Co_Cu substitutional defect at the (112) symmetric [1-10]-tilt grain boundary in θ-CuAl<sub>2</sub>, energetically preferred site, 0.83 nm² of boundary area per solute atom; r²SCAN; r<sub>min</sub>(Co–Al) measured from the solute: 2.38 Å; r<sub>min</sub>(Co–Cu) measured from the solute: 2.53 Å; Voronoi volume V<sub>V</sub> of solute Co: 11.6 Å³